Calculated properties

BaFGeSc (space group P4/nmm) | DD-r2SCANH | theoretical minimum vertical band gap: 1.691 eV
O₄SiTi (space group F4̄3m), +1.5% (001) biaxial strain | TASK | theoretical minimum vertical band gap: 5.092 eV
HfSe₂Te₂Ti (space group Pm), +1% (100) biaxial strain | HISS (remark: doubtful) | theoretical minimum vertical band gap: 0.318 eV
In2Ga2Se3Te (space group Cm), +1% biaxial strain in the (100) plane | HSE06+D3(BJ) | theoretical minimum vertical band gap: 0.960 eV | energy relative to the unstrained structure: 1.677 meV/atom | mean in-plane stress σ_∥ (positive = tensile): 0.973 GPa